Calculated properties

compound & space group & theory & remark & result \\
\hline
YMoN3 & Cmcm & mBEEF & doubtful & hole mass (harmonic mean over directions) 0.807 m_e \\
TaCu & Cmcm, No. 63 & HSE & - & computed band gap 0.00 eV \\
MgTl$_{2}$Te$_{4}$ & R$\bar{3}$m, No. 166 & BEEF-vdW & - & lowest optical phonon at the zone centre (negative if imaginary) 16.17 cm⁻¹ \\
Ta$_{4}$BN & I$\bar{4}$m2, No. 119 & r²SCAN & - & resistivity at 300 K 115.0 μΩ cm \\